DFT results

Cr₂OsSi (F4̄3m, No. 216) by r2SCAN -> max. atomic moment 2.41 μB, magnetization 0.00 T, Fermi-level spin polarization magnitude 98 %, energy gain of the FM state over the most stable alternative spin configuration -221 meV per magnetic atom
Rb₂Mg₃SiAs₄ (C222, No. 21) by r2SCAN -> volume per atom 27 A^3/atom